{"formula": "NiCu6Zn", "sg": "P4/mmm", "case": "neutral Zn vacancy, 32-atom cell", "xc": "r²SCAN", "density of electronic states g(E) within roughly 0.4 eV on either side of the Fermi level [states/eV per atom]": 0.372}
{"formula": "monoclinic Ta4MoS3Se7", "sg": "Cm", "case": "S-site I (I_S) (site 3 of 3), 1 in 9", "xc": "r2SCAN+D3(BJ)", "density of electronic states g(E) within roughly 0.4 eV on either side of the Fermi level [states/eV per atom]": 0.507}
{"formula": "rhombohedral YPt4Ga2Al", "sg": "R-3m", "case": "Pt-site Zn (Zn_Pt) (4-fold site), 1 in 16", "xc": "PBEsol", "density of electronic states g(E) within roughly 0.4 eV on either side of the Fermi level [states/eV per atom]": 0.321}
{"formula": "tetragonal Ag2GaSnSe4", "sg": "I-4", "case": "neutral Ag vacancy defect (Vac_Ag) (site 2 of 2), 40-atom cell", "xc": "optB88-vdW", "density of electronic states g(E) within roughly 0.4 eV on either side of the Fermi level [states/eV per atom]": 0.212}
{"formula": "cubic MnGa4", "sg": "Im-3m", "case": "Ga-site Ag (Ag_Ga), 1 in 32", "xc": "vdW-DF2", "density of electronic states g(E) within roughly 0.4 eV on either side of the Fermi level [states/eV per atom]": 0.383, "total spin moment ms of the cell [μ_B]": 0.000, "maximum site-projected spin moment [μ_B]": 0.779}
{"formula": "WRhCo2", "sg": "Amm2", "case": "neutral Co vacancy (site 3 of 3), 32-atom cell", "xc": "HSE06", "density of electronic states g(E) within roughly 0.4 eV on either side of the Fermi level [states/eV per atom]": 0.382, "spin polarization P close to the Fermi level [%]": 12.92, "total spin moment ms of the cell [μ_B]": 17.78, "maximum site-projected spin moment [μ_B]": 1.793}
{"formula": "rhombohedral PtBi2Se", "sg": "R-3m", "xc": "v2-sregTM", "density of electronic states g(E) within roughly 0.4 eV on either side of the Fermi level [states/eV per atom]": 0.490}
{"formula": "Heusler FeCo2Ge", "sg": "Fm-3m", "case": "Pt substituting for Ge, 25% Pt", "xc": "WC", "density of electronic states g(E) within roughly 0.4 eV on either side of the Fermi level [states/eV per atom]": 0.710, "spin polarization P close to the Fermi level [%]": -37.19, "total spin moment ms of the cell [μ_B]": 21.19, "maximum site-projected spin moment [μ_B]": 2.848}